Calculated properties

We ran r2SCAN meta-GGA on FeMgP (space group #129) and found that its C11 is 179 GPa, its C12 is 68.2 GPa, its C13 is 61.6 GPa, its C33 is 208 GPa, its C44 is 70.1 GPa and its C66 is 74.2 GPa. We ran r2SCAN meta-GGA on IrNi4Ti (space group #12) and found that its C44 is 96.5 GPa, its C55 is 73.7 GPa, its C66 is 110 GPa, its C15 is 45.8 GPa, its C25 is -31.7 GPa and its C35 is -6.0 GPa. We ran r2SCAN meta-GGA on Ca2ZnAl3 (space group Cm) and found that its C11 is 97.7 GPa, its C12 is 27.5 GPa, its C13 is 27.4 GPa, its C22 is 113 GPa, its C23 is 36.9 GPa and its C33 is 95.4 GPa. We ran r²SCAN+U on CrMn3O6 (space group #1) and found that its C11 is 331 GPa, its C12 is 156 GPa, its C13 is 133 GPa, its C22 is 298 GPa, its C23 is 128 GPa and its C33 is 285 GPa.